DFT results

* Cu2B2SeS3 [C2]: HSE06 calculated band gap 2.5 eV